First-principles data

*CH₃CHCH₂ → *CH₃CHCH + *H on Al₃Ti(110) (Al-terminated)
functional: optB88-vdW//rev-vdW-DF2
remark: not checked against measurements
reaction energy (each species adsorbed separately): 0.11 eV

clean CoSi₂(111) surface with Si–Co–Si trilayer termination, surface Co atom (bonded to 7 Si, and to Mo of the adsorbate; 0.2 Å below the adsorbate-free surface's top heavy atom) beside reacted MoF6 (split into F4Mo (on Co and Si) and 2 × F (on Si)), 0.91 nm⁻² coverage
functional: RPBE ΔSCF on r2SCAN+rVV10 geometries
remark: its lab check passed, but had no case like this; its calibration, in a metal, may not carry over; other products may be lower
core-level Co 2p3/2 binding energy (from the Fermi level, calibrated to one measured line): 779.12 eV

amorphous indium gallium zinc oxide with an atomic ratio of In:Ga:Zn = 2:1:1, O atom (bonded to 1 In, 1 Ga and 1 Zn; 3.07 Å from the defect) at an O vacancy holding one H (charge +1; as H on metal; the missing O was bonded to 1 In and 2 Ga; nearest metals Ga at 1.8 Å, In at 2.0 Å, Ga at 2.7 Å, Zn at 3.2 Å and In at 3.3 Å)
functional: LAK on r2SCAN geometries
remark: such values missed their lab check; a learned potential made the glass
quadrupole coupling C_Q of ¹⁷O: 5.21 MHz

zinc-blende InSb [F-43m], Hf on In's site
functional: HSE06
distance from the Hf atom to its nearest neighbour, Sb (charge +1): 2.82 Å
displacement of the Hf atom from the lattice site (charge +1): 0.10 Å

additional C atom in a-Ru₅₀Ta₅₀, in one cell, at the most stable site, with nearby atoms Ru 2.11, Ta 2.13, Ru 2.15, Ta 2.15, Ta 2.19, Ta 2.26 Å away, without zero-point energy
functional: RPBE on rescaled r2SCAN geometries
remark: not checked against measurements; a learned potential made the glass
solution energy at the most stable site (per atom, from diamond): -0.74 eV

hydrogen adatom on a clean rhodium (111) surface, adsorbate density 1.01 nm^-2
functional: r2SCAN+rVV10
remark: this method missed its lab check
adsorption energy (negative if bound): -2.95 eV
adsorption energy (against half a free H2 molecule): -0.61 eV

gas-phase reaction [In(NMe2)]2 → 2 In(NMe2)
functional: a collision-limit estimate on ωB97M-V//PBE0-D3(BJ)
remark: not checked against measurements
log10 of an upper bound on the high-pressure rate constant in s⁻¹ (200 °C): 5.6
log10 of an upper bound on the high-pressure rate constant in s⁻¹ (300 °C): 7.9
log10 of an upper bound on the high-pressure rate constant in s⁻¹ (400 °C): 9.4

β-ZrF₄(100) surface, reaction Zr* + 4 F* + 2 THF(g) → Zr vacancy + ZrF4(THF)2(g) at a top Zr atom (originally bonded to 6 F), surface unit cell of 1.54 nm²
functional: HSE06-D3(BJ)//r2SCAN+rVV10
remark: not checked against measurements
overall reaction energy per atom removed: 1.39 eV

yuanjiangite (AuSn), r2SCAN-relaxed structure
functional: PBEsol + Boltzmann transport with a constant relaxation time
remark: the same calculation in r2SCAN missed its lab check on Hall coefficients for a constant mean free path
ordinary weak-field Hall coefficient at 295 K (negative if electron-like) (field along a): -1.27 ×10⁻¹⁰ m³/C
ordinary weak-field Hall coefficient at 295 K (negative if electron-like) (field along c): -1.69 ×10⁻¹⁰ m³/C
ordinary weak-field Hall coefficient at 295 K (negative if electron-like) (averaged over directions): -1.41 ×10⁻¹⁰ m³/C

formation of the OH⁺ fragment ion via e⁻ + S(OH) → S + OH⁺ + 2e⁻ in the gas phase
functional: B2GP-PLYP-D3(BJ)//ωB97X-D3(BJ)
remark: not checked against measurements
thermochemical threshold energy at 0 K: 16.11 eV

polar orthorhombic (Pca21) Hf₀.₅Zr₀.₅O₂ with Ca on 3.12% of the cation sites and compensating vacancies on 1.56% of the O sites, uniform switching with polar-spacer interchange, (111) film, ε_biax = -2%, one quasirandom Zr₁₆Hf₁₅CaO₆₃ cell
functional: r2SCAN+rVV10
remark: not checked against measurements
switching barrier: 46.2 meV per formula unit
energy of the reversed state relative to the start, with the dopants left in place: 26.6 meV per formula unit
spontaneous polarization (half the charge switched along c): 52.0 μC/cm²
spontaneous polarization (normal to the film): 31.0 μC/cm²

reaction BC* → B* + C* on Al-terminated γ-TiAl(110)
functional: rev-vdW-DF2
remark: this method missed its lab check
activation barrier from the adsorbed reactant: 1.25 eV